First-principles data

| crystal | space group | theory | remark | formation energy referenced to the Fm-3m phases of InSb and AlSb [meV per atom] |
|---|---|---|---|---|
| InAlSb2 | P4/mmm | r2SCAN+D4 | doubtful: it includes the strain energy of another functional's geometry | 36.69 |